First-principles data

formula	symmetry	functional	remark	energy of mixing from InGeI2Br and InPbI2Br in the Cm structure [meV/atom]
monoclinic In2PbGeI4Br2	Cm	optB88-vdW	doubtful: it includes the strain energy of another functional's geometry	5.949